Calculated properties

DFT-HSE06 predicts that rhombohedral Ga3PSe2 (R3m, No. 160) has a theoretical band gap of 1.4 eV.